Calculated properties

AlB12C2 (R-3m) | GGA-PBEsol | calculated density: 2.610 g/cm3 | average distance from each atom to its closest neighbor: 1.671 Å | lattice constant a: 5.608 Å [measured: a = 5.63, c = 12.29 Å (rhombohedral, hexagonal axes)]
K2ZnF2Cl2 (I4/mmm) | GGA-PBEsol | calculated density: 2.663 g/cm3 | average distance from each atom to its closest neighbor: 2.242 Å | lattice constant a: 5.011 Å | unit-cell parameter c: 12.54 Å | mean distance d_avg of the 2 nearest atoms from the Zn site: 1.921 Å
Sc2GaAl3N6 (Cm) | GGA-PBE | calculated density: 4.576 g/cm3 | average distance from each atom to its closest neighbor: 2.066 Å
tetragonal FeNi3 (No. 139) | GGA-PBE | calculated density: 8.668 g/cm3 | average distance from each atom to its closest neighbor: 2.504 Å | lattice constant a: 3.541 Å | unit-cell parameter c: 7.085 Å | mean distance d_avg of the 12 nearest atoms from the Fe site: 2.504 Å
orthorhombic AgAuS (No. 70) | GGA-PBEsol | calculated density: 9.256 g/cm3 | average distance from each atom to its closest neighbor: 2.412 Å | lattice constant a: 9.549 Å | unit-cell edge length b: 9.988 Å | unit-cell parameter c: 10.14 Å | mean distance d_avg of the 6 nearest atoms from the S site: 2.542 Å [measured: AgAuS (petrovskaite): density 9.44 g/cm³ (X-ray density)]
Hf2GeSi3 (C2) | r2SCAN meta-GGA | calculated density: 8.690 g/cm3 | average distance from each atom to its closest neighbor: 2.644 Å | lattice constant a: 5.073 Å | unit-cell edge length b: 8.676 Å | unit-cell parameter c: 5.127 Å | lattice angle β of the conventional cell: 119.5 deg
anatase-type zirconium oxide | DFT-LDA | calculated density: 4.883 g/cm3 | average distance from each atom to its closest neighbor: 2.054 Å | lattice constant a: 3.976 Å | unit-cell parameter c: 10.60 Å | shortest interatomic distance involving Zr: 2.054 Å [measured: ZrO2 (phase not stated): density 6.1 g/cm³ (structural zirconia ceramic)]
orthorhombic CuO2Sn (No. 74) | PBE+D3(BJ) | calculated density: 5.346 g/cm3 | average distance from each atom to its closest neighbor: 2.029 Å | lattice constant a: 5.380 Å | unit-cell edge length b: 5.473 Å | unit-cell parameter c: 9.040 Å | mean distance d_avg of the 4 nearest atoms from the Cu site: 1.956 Å
CsZnBr3 (P63/mmc) | GGA-PBEsol | calculated density: 4.719 g/cm3 | average distance from each atom to its closest neighbor: 2.836 Å | lattice constant a: 7.496 Å | unit-cell parameter c: 6.335 Å | mean distance d_avg of the 6 nearest atoms from the Zn site: 2.607 Å
rhombohedral AlN5Sc2Y2 (No. 160) | GGA-PBEsol | calculated density: 5.115 g/cm3 | average distance from each atom to its closest neighbor: 2.260 Å | lattice constant a: 3.231 Å | unit-cell parameter c: 39.28 Å | mean distance d_avg of the 6 nearest atoms from the Y site: 2.357 Å
Ga5SbAs6 (P3m1) | GGA-PBEsol | calculated density: 5.190 g/cm3 | average distance from each atom to its closest neighbor: 2.487 Å | lattice constant a: 4.022 Å | unit-cell parameter c: 21.01 Å | mean distance d_avg of the 4 nearest atoms from the Sb site: 2.814 Å
BaPbNb2O6 (P4/mmm), P4/mmm order with 67% unlike pairs | r2SCAN meta-GGA | calculated density: 7.664 g/cm3 | average distance from each atom to its closest neighbor: 2.206 Å